crystal & system & functional & remark & result \\
\hline
pristine (100) facet of Cu & ordered monolayer of the carboxylic acid C5H10O2 (R-COOH → RCOO* + ½ H2, R = butyl), Γ = 4.51 molecules nm⁻², 2/cell & optB88-vdW on rev-vdW-DF2 geometries & not checked against measurements & average reaction energy per adsorbate (uncoated surface and gas as reference, negative = favourable) -1.43 eV \\
bare α-Al2O3(0001) & ordered monolayer of the carboxylic acid C5H10O2 (R-COOH → RCOO* + H*, R = butyl, H* on a surface anion), 2.56 molecules per nm², 1 per cell & optB88-vdW on rev-vdW-DF2 geometries & not checked against measurements & average reaction energy per adsorbate (uncoated surface and gas as reference, negative = favourable) -2.91 eV \\
bare monoclinic HfO2(-111) & ordered monolayer of the alcohol C10H5F17O (R-OH → RO* + H*, R = 1H,1H,2H,2H-perfluorodecyl, H* on a surface anion), 3.44 molecules per nm², 3 per cell & r2SCAN+rVV10 on rev-vdW-DF2 geometries & not checked against measurements; protons moved, so the layer isn't quite the equation's product & average reaction energy per adsorbate (uncoated surface and gas as reference, negative = favourable) -2.43 eV \\
bare Ru(0001) & ordered monolayer of the sulfonic acid C8H18O3S (R-SO3H → RSO3* + ½ H2, R = octyl), 3.97 molecules per nm², 1 per cell & BEEF-vdW on rev-vdW-DF2 geometries & not checked against measurements & average reaction energy per adsorbate (uncoated surface and gas as reference, negative = favourable) -1.85 eV; work function of the unfunctionalized surface 5.23 eV \\